Calculated properties

According to DFT-r2SCAN, KIrV2O8 in C2/m has a K 3p electron count per atom (filled states) of 6.0, a centroid of the occupied K 3p PDOS (E_F = 0) of -11.98 eV, an Ir 5d electron count per atom (filled states) of 6.2, a centroid of the occupied Ir 5d PDOS (E_F = 0) of -4.72 eV, a V 3d electron count per atom (filled states) of 3.0 and a centroid of the occupied V 3d PDOS (E_F = 0) of -4.03 eV. According to DFT-r2SCAN, SrCa8Ag2 in C2/m, no. 12 has an Ag 4d electron count per atom (filled states) of 9.9 and a centroid of the occupied Ag 4d PDOS (E_F = 0) of -5.05 eV. According to r2SCAN+U, Ba2PtNpO6 in C2/m, no. 12 has a Np 5f electron count per atom (filled states) of 3.6, a normalized first moment of the occupied Np 5f projected density of states about the VBM of -2.60 eV, an O 2p electron count per atom (filled states) of 4.8 and a normalized first moment of the occupied O 2p projected density of states about the VBM of -3.60 eV. At the DFT-r2SCAN level, hexagonal nickel selenide shows a Ni 3d electron count per atom (filled states) of 8.6, a normalized first moment of the occupied Ni 3d projected density of states about the VBM of -2.69 eV, a Se 4p electron count per atom (filled states) of 4.7 and a normalized first moment of the occupied Se 4p projected density of states about the VBM of -4.07 eV. According to DFT-r2SCAN, La3Pt4Ge4 in Immm, no. 71 has a Ge 4s electron count per atom (filled states) of 1.4, a centroid of the occupied Ge 4s PDOS (E_F = 0) of -9.04 eV, a Ge 4p electron count per atom (filled states) of 2.9 and a centroid of the occupied Ge 4p PDOS (E_F = 0) of -3.25 eV. According to DFT-r2SCAN, Fe2Pd8Sb in C2/m, no. 12 has a Fe 3d electron count per atom (filled states) of 6.4, a centroid of the occupied Fe 3d PDOS (E_F = 0) of -4.00 eV, a Pd 4d electron count per atom (filled states) of 9.4, a centroid of the occupied Pd 4d PDOS (E_F = 0) of -3.01 eV, a Sb 5s electron count per atom (filled states) of 1.6 and a centroid of the occupied Sb 5s PDOS (E_F = 0) of -10.22 eV. At the r2SCAN+U level, Ac3FeGa2O9 in P-3m1, no. 164 shows a Fe 3d electron count per atom (filled states) of 5.6, a normalized first moment of the occupied Fe 3d projected density of states about the VBM of -5.81 eV, a Ga 4s electron count per atom (filled states) of 0.4, a normalized first moment of the occupied Ga 4s projected density of states about the VBM of -6.52 eV, a Ga 4p electron count per atom (filled states) of 0.7 and a normalized first moment of the occupied Ga 4p projected density of states about the VBM of -4.35 eV. According to DFT-r2SCAN, Rb2PbP2O7 in C2/c, no. 15 has a Rb 4p electron count per atom (filled states) of 6.0, a normalized first moment of the occupied Rb 4p projected density of states about the VBM of -9.08 eV, a Pb 6s electron count per atom (filled states) of 1.9, a normalized first moment of the occupied Pb 6s projected density of states about the VBM of -4.86 eV, a Pb 6p electron count per atom (filled states) of 0.8 and a normalized first moment of the occupied Pb 6p projected density of states about the VBM of -4.17 eV.